First-principles data

At the SG4 level, the (110) surface of ScZrIrAg in F-43m (9.3 Å film) (remark: doubtful: it includes the strain energy of another functional's geometry) shows a surface energy of 1.50 J/m2.